DFT results

| formula | symmetry | theory | net spin moment [μB per atom] | expt. |
|---|---|---|---|---|
| ScMg$_2$Si$_2$ | P$\bar{1}$ | r²SCAN | 0.00 | - |
| KNaTiF$_6$ | Pnma | r²SCAN | 0.00 | - |
| AlTiNS2 | P-3m1 | r2SCAN+rVV10 | 0.00 | - |
| MnPdPt | Pnma | r²SCAN | 0.00 | - |
| CaLaTiNbO$_6$ | Cc | r²SCAN | 0.00 | - |
| LiBeSbO$_4$ | Pnma | r2SCAN+rVV10 | 0.00 | - |
| Ti$_2$FeRh$_5$B$_2$ | P4/mbm | r²SCAN | 0.37 | saturation moment per atom = 0.23 μB (5 K, at 7 T) |
| C$_{12}$N | R$\bar{3}$ | r2SCAN+rVV10 | 0.00 | - |